Computed values

Calculations on a freestanding ZrO2 membrane with (010) faces and 6 cation layers, derived from the antipolar orthorhombic Pbca polymorph (indexing cell: 10.1 × 5.3 × 5.1 Å, surface substitution: O → 2 F, count on each face: 2 per 51 Å² cell) with r2SCAN+rVV10 (remark: not checked against measurements) yield an in-plane surface stress τ in the direction of the 5.08 Å cell vector (positive in tension) of -0.45 N/m, a diagonal component of the surface stress tensor perpendicular to the 5.08 Å lattice vector (tension taken as positive) of -0.47 N/m and a shear surface stress along the 5.08 Å cell edge (absolute value) of 0.01 N/m.
Calculations on a T-phase (P42/nmc) HfO2 (110) film with 6 layers of metal ions and vacuum on both sides (Miller indices referred to a 3.6 × 3.6 × 5.2 Å cell, NH substituted for O, 1 per 26 Å² surface cell on each side) with r2SCAN+rVV10 (remark: not checked against measurements; the film left that phase as it relaxed, and what it became depends on the search) yield a cation layer 1–2 spacing (surface layer = 1, avg. of both sides) of 2.593 angstrom, a cation layer 2–3 spacing (surface layer = 1, avg. of both sides) of 2.609 angstrom and a cation layer 3–4 spacing (surface layer = 1, avg. of both sides) of 2.603 angstrom.
With PBE0-D3(BJ)//ωB97X-D3(BJ), we obtain for the gas-phase dissociative ionization e⁻ + SeHPh → SePh⁺ + H + 2 e⁻ (remark: not checked against measurements) a 0 K thermochemical limit for the reaction of 11.10 eV.
Calculations on As on Al's site in alpha-Al2O3 in R-3c (neutral) with r2SCAN yield a distance of the arsenic atom from its nominal lattice position of 0.11 angstrom.
With scalar-relativistic PBE0, we obtain for a neutral He atom interacting with a neutral Ca atom in vacuum (lowest-energy electronic solution found, vs. two non-interacting atoms) (remark: not checked against measurements) an interatomic potential energy U(r) at r = 0.05 Å of 8186.7 eV, an interatomic potential energy U(r) at r = 0.07 Å of 5228.1 eV, an interatomic potential energy U(r) at r = 0.1 Å of 3120.2 eV, an interatomic potential energy U(r) at r = 0.125 Å of 2209.3 eV, an interatomic potential energy U(r) at r = 0.15 Å of 1648.7 eV and an interatomic potential energy U(r) at r = 0.2 Å of 1018.6 eV.
With binary-encounter-Bethe (BEB) theory on Hartree-Fock orbitals with an ωB97M-V threshold, we obtain for gaseous ZnCl(OCH2CF3) (name: chloro(2,2,2-trifluoroethoxo)zinc) (remark: not checked against measurements) an electron collisional ionisation rate coefficient in a Maxwellian plasma with kT_e = 2 eV of 1.3e-16 m³/s, an electron collisional ionisation rate coefficient in a Maxwellian plasma with kT_e = 3 eV of 1.3e-15 m³/s, an electron collisional ionisation rate coefficient in a Maxwellian plasma with kT_e = 5 eV of 1.1e-14 m³/s and an electron collisional ionisation rate coefficient in a Maxwellian plasma with kT_e = 10 eV of 6.6e-14 m³/s.
With r2SCAN, we obtain for an oxygen interstitial in bixbyite yttrium sesquioxide (q = 0) (remark: such values missed their lab check, which had only other elements) an yttrium 3d initial-state core-level shift (CLS) in binding energy with respect to the pristine crystal, for the one atom with the lower value among 2 inequivalent types 2.2 Å from the center of the defect of -0.20 eV, an initial-state ΔEB(Y 3d) w.r.t. perfect crystal (one atom at r = 2.2 Å from defect center, higher-valued of 2 site types at this r) of -0.02 eV, an initial-state Y 3d BE shift vs. pristine bulk (one atom, 2.4 Å from defect center) of 0.21 eV, an Y 3d ΔBE (initial state, defective minus perfect crystal, 2-atom average at 3.5 Å from the defect center) of 0.05 eV, an initial-state Y 3d BE shift vs. pristine bulk (one atom, 3.7 Å from defect center) of 0.02 eV and an initial-state Y 3d BE shift vs. pristine bulk (one atom, 4.8 Å from defect center) of -0.12 eV.
With rev-vdW-DF2, we obtain for the dissociation of adsorbed CH3OH to adsorbed CH3 and OH on N-terminated ε-TaN(10-11) (remark: this method missed its lab check) an energy barrier for the surface reaction from the adsorbed initial state of 1.02 eV and an ETS relative to the gas-phase reactant of -0.47 eV.